Computed values

sodium lanthanum titanate (No. 121) (at 2 GPa) was studied in PBEsol, where its calculated smallest direct gap equals 2.106 eV.